MgYAuAg (space group F-43m) | DFT (LDA) | volume per atom: 19.4 A^3/atom
Hf4VS6Se4 (space group P3m1) | rVV10 | volume per atom: 23.0 A^3/atom
PtPb2 (space group Fm-3m), on the lattice of PtIn2 | LDA+SOC | lowest zone-centre optic mode frequency (negative when imaginary): 134.7 cm⁻¹
Zr2Ta2CoIrSi4 (space group C222) | DFT-r2SCAN (remark: doubtful) | K_0: 175 GPa
InAl7As5Bi3 (space group R3m) | PBE0+SOC | calculated energy band gap: 0.46 eV
BaCo2Si2 (space group I4/mmm) | DFT-r2SCAN | calculated density: 5.536 g/cm³ | avg. NN distance r_NN: 2.462 Å | a-axis lattice constant: 3.900 Å | c-axis lattice parameter: 12.28 Å | average Ba-site bond length (16 nearest neighbors): 3.520 Å
ordered Ga0.5Al1.5NP (space group Pm) | DFT-PBEsol (remark: without LO-TO splitting) | highest Γ-point phonon frequency: 640 cm⁻¹
Ti2SiSb3 (space group P-4m2) | SevenNet-l3i5 (machine-learned potential) | enthalpy of formation: -0.41 eV atom⁻¹
Na2LuScSeS3 (space group Pm) | DFT-r2SCAN | volume per atom: 21.6 A^3/atom
ordered Cd0.5Zn0.5Te (space group Pmm2), -2% biaxial strain in the (001) plane | bond-order (force field) | ΔE vs. the undeformed cell: 3.548 meV/atom | mean biaxial stress (tension positive): -0.954 GPa
Li2PbGeCl6 (space group R3) | DFT-PBEsol | second-order elastic constant C13: 11.11 GPa | second-order elastic constant C33: 26.85 GPa | second-order elastic constant C44: 8.92 GPa | Poisson's ratio (Voigt–Reuss–Hill average): 0.312 | polycrystalline longitudinal sound velocity: 2.883 km s⁻¹ | speed of sound (shear waves, polycrystal): 1.506 km s⁻¹
SOBr2 (space group P21/m) | PBEsol+D3 (remark: doubtful: it relaxed to a cell whose proportions differ from the given one's by over 8%) | lowest zone-centre optic mode frequency (negative when imaginary): 35.13 cm⁻¹
LiAgMgSiSe3Te (space group P1) | MACE-MPA-0 (machine-learned potential) | G_H: 12.83 GPa | aggregate Young's modulus Y (VRH): 34.27 GPa | Poisson's ratio (Voigt–Reuss–Hill average): 0.336 | polycrystalline longitudinal sound velocity: 3.529 km s⁻¹ | speed of sound (shear waves, polycrystal): 1.754 km s⁻¹ | Θ_D (elastic): 196.6 K
Cu2Ga2Al (space group P-3m1) | PET-OMat-S (machine-learned potential) | enthalpy of formation: -0.09 eV atom⁻¹
RbNaAuSb (space group Ama2) | DFT-HSE06 | calculated direct gap E_g,dir: 1.278 eV
In2B2AsP3 (space group P3m1) | DFT-HSE06 (remark: without LO-TO splitting) | highest Γ-point phonon frequency: 855 cm⁻¹